## ilmenite-type lithium niobate (R-3), -1% (11-20) biaxial strain
PBEsol results
energy relative to the unstrained structure: 1.075 meV per atom
mean in-plane stress (negative in compression): -1.588 GPa

## Mg4STe3 (Cm), +1% biaxial strain in the (001) plane
PET-OMAD-S (machine-learned potential) results
energy relative to the unstrained structure: 0.898 meV per atom
mean in-plane stress (negative in compression): 0.470 GPa